formula; space group; observed; method; remark; E_form [eV per atom]
rock-salt SnS; Fm-3m; SnS (Pnma): formation enthalpy = -100 kJ/mol (298 K); PBEsol; -; -0.5
ordered Sc0.8Ga0.2N; R-3m, No. 166; -; PBE; doubtful: it includes the strain energy of another functional's geometry; -1.6
CdPbTe2; Imma, No. 74; -; PET-MAD-S 1.6 (machine-learned potential); -; -0.5
HgSb2Si; R3m, No. 160; -; optB88-vdW; doubtful: it includes the strain energy of another functional's geometry; 0.3
CaCuGdO4; I4mm, No. 107; -; PBEsol; -; -2.3
Pt2S2SeTe; P3m1, No. 156; -; PBE+D3(BJ); -; 0.0
Co4NiO8PdPt2; C2/m, No. 12; -; PBE; -; -0.9
BN; Fmm2; BN (c-BN (cubic)): formation enthalpy = -266.8 kJ/mol (298 K, fluorine bomb calorimetry); LDA; doubtful: it includes the strain energy of another functional's geometry; -1.5